Within PBEsol ΔSCF on r2SCAN+rVV10 geometries, a surface Zr atom (bonded to 6 O, and to N of the adsorbate; 0.8 Å below the adsorbate-free surface's top heavy atom) beside reacted Ta(NtBu)(NEt2)3 (split into C12H29N3Ta (on O and Zr) and C4H10N (on Zr)) on bare, unpassivated (-111) surface of the monoclinic polymorph of ZrO2 (at a coverage of 0.56/nm²) (remark: its lab check passed, but had no case like this; other products may be lower; less sure for a transition metal in a compound) is found to have a Zr 3d5/2 binding energy shift relative to the substrate peak of 0.12 eV.

Within r2SCAN ΔSCF on r2SCAN+rVV10 geometries, a Zr atom (in a molecule with no bond to the surface; bonded to 4 N) of intact adsorbed Zr(NEtMe)4 on β-Si3N4(0001) slab terminated by 6.0 NH2 and 6.0 NH per square nanometer of surface (at a coverage of 0.67/nm²) (remark: not checked against measurements; less sure for a transition metal in a compound) is found to have a core-level Zr 3d5/2 binding-energy shift (relative to Zr bonded to 4 N in gaseous Zr(NEtMe)4) of -0.54 eV, an initial-state part of the Zr 3d5/2 shift (relative to Zr bonded to 4 N in gaseous Zr(NEtMe)4) of 0.18 eV and a final-state (screening) part of the Zr 3d5/2 shift (relative to Zr bonded to 4 N in gaseous Zr(NEtMe)4) of -0.72 eV.